Calculated properties

PBEsol run on ScY₂La₃O₆ in C2/m, monoclinic finished: mixing enthalpy with respect to R3̄m LaYO₂ and R3̄m LaScO₂ = 4.757 meV/atom